r2SCAN run on a-InGaZnO (In:Ga:Zn = 2:1:1), O atom (bonded to 2 In and 1 Zn; 3.39 Å from the defect) at an O vacancy (charge 0; the missing O was bonded to 4 In; nearest metals In at 1.7 Å, In at 1.9 Å, In at 2.4 Å, In at 2.7 Å and In at 3.6 Å) (remark: such values missed their lab check; a learned potential made the glass) finished: C_Q(¹⁷O) = -3.28 MHz, EFG tensor asymmetry = 0.73
r2SCAN run on am-InGaZnO₄, O atom (bonded to 1 In and 2 Ga; 3.47 Å from the defect) at interstitial H (charge -1; as H on metal; nearest metals Zn at 1.7 Å, Zn at 1.7 Å, Ga at 2.8 Å, Zn at 3.4 Å and Ga at 3.5 Å) (remark: such values missed their lab check; a learned potential made the glass; usually not the lowest form at this charge; includes a lasting rearrangement of the glass) finished: C_Q(¹⁷O) = 5.18 MHz, EFG tensor asymmetry = 0.43
HSE06 on r²SCAN geometries run on am-In₂O₃, O atom (bonded to 3 In at 2.06 to 2.16 Å), pristine, quenched model 4 (remark: such values missed their lab check; a learned potential made the glass) finished: C_Q(¹⁷O) = 4.64 MHz
r2SCAN run on a-InGaZnO (In:Ga:Zn = 1:1:2), O atom (bonded to 1 In and 2 Zn; 3.11 Å from the defect) at an O vacancy holding one H (charge +1; as H on metal; the missing O was bonded to 1 In and 3 Zn; nearest metals Zn at 1.8 Å, In at 2.1 Å, Zn at 2.3 Å, Zn at 2.5 Å and Zn at 3.6 Å) (remark: such values missed their lab check; a learned potential made the glass) finished: C_Q(¹⁷O) = 4.87 MHz, EFG tensor asymmetry = 0.42
HSE06 on r²SCAN geometries run on a-InGaZnO (In:Ga:Zn = 1:3:2), O atom (bonded to 2 Ga and 1 Zn; 3.46 Å from the defect) at interstitial H (charge -1; as H on metal; nearest metals Zn at 1.8 Å, In at 1.8 Å, Ga at 2.6 Å, Zn at 2.9 Å and Zn at 3.0 Å) (remark: such values missed their lab check; a learned potential made the glass; usually not the lowest form at this charge) finished: C_Q(¹⁷O) = -4.85 MHz
LAK on r²SCAN geometries run on indium gallium oxide (amorphous, 1 In per 1 Ga), O atom (bonded to 3 In and 1 Ga; 3.94 Å from the defect) at interstitial H (charge -1; as H on metal; nearest metals In at 1.8 Å, Ga at 2.1 Å, In at 2.3 Å, Ga at 3.3 Å and In at 3.4 Å) (remark: such values missed their lab check; a learned potential made the glass; usually not the lowest form at this charge; the sign means little, as η is near 1) finished: C_Q(¹⁷O) = -1.77 MHz
r2SCAN run on a-InGaZnO (In:Ga:Zn = 3:1:2), O atom (bonded to 3 In and 1 Zn; 2.76 Å from the defect) at interstitial H (charge -1; as H on metal; nearest metals In at 1.7 Å, Ga at 1.9 Å, Zn at 2.9 Å, Ga at 3.0 Å and Ga at 3.2 Å) (remark: such values missed their lab check; a learned potential made the glass; usually not the lowest form at this charge) finished: C_Q(¹⁷O) = 4.06 MHz, EFG tensor asymmetry = 0.10
LAK on r²SCAN geometries run on indium zinc oxide (amorphous, 1 In per 5 Zn), O atom (bonded to 4 Zn; 3.59 Å from the defect) at an O vacancy holding two H (charge +2; as one H on metal and a hydroxyl; the missing O was bonded to 1 In and 3 Zn; nearest metals Zn at 1.9 Å, Zn at 2.2 Å, In at 2.3 Å, Zn at 2.8 Å and Zn at 3.1 Å) (remark: such values missed their lab check; a learned potential made the glass) finished: C_Q(¹⁷O) = -2.24 MHz